InHfF5 [Imm2], on the lattice of InTiF5 / r²SCAN / calculated band gap 3.51 eV